Cd4Zn3S5Te2 (R3m), neutral Te-on-Zn antisite (site 2 of 3), 42-atom cell by PBE0 => calculated largest Eg near the Fermi energy 1.263 eV, calculated occupied-unoccupied gap 1.263 eV
tetragonal Ti2MoNi(110) (P4/mmm), 4.4 Å film by PBEsol => work function Φ 4.37 eV
rhombohedral MgNiO3(0001) (R-3), 18.0 Å film by rVV10 (remark: doubtful: the cell may not be fully relaxed) => ionisation energy 7.04 eV
rhombohedral KScS2(11-20) (R-3m), 3.8 Å film by HISS => calculated lowest direct bandgap 4.344 eV
monoclinic Na2LaTcN4 (C2) by PBEsol => V/N 17.2 Å³/atom
orthorhombic CsAuS(100) (Cmcm), 10.4 Å film by HSE06 => conduction band minimum below the vacuum level 1.76 eV
rhombohedral FrKI2 (R-3m) by TPSS => harmonic mean of the directional hole effective masses 1.273 mₑ
hexagonal YNbN2 (P6_3/mmc), substitutional vanadium impurity at the niobium site, 1 in 8 by r2SCAN (remark: doubtful: the average over energy may be far from the value at the Fermi level itself, and can even change the other way) => DOS within ~0.4 eV of EF 0.038 states/eV per atom
tetragonal Cs2I3BrF2 (I4mm) by r2SCAN+rVV10 => harmonic mean of the directional hole effective masses 1.341 mₑ, formation energy referenced to the P4/mmm phases of CsI2F and CsBr2F -22.43 meV atom⁻¹
cubic Na2LiRhH6(110) (Fm-3m), 5.1 Å film by MACE-MPA-0 (machine-learned potential) => specific surface energy 0.48 J/m^2
zircon-type holmium phosphate(110), 9.8 Å film by PBEsol => max. atomic spin moment ms 3.883 μ_B
rhombohedral BaPt2CuGa4 (R-3m) by PET-OMAD-S (machine-learned potential) => lowest zone-center optical phonon frequency (negative if imaginary) 41.59 cm⁻¹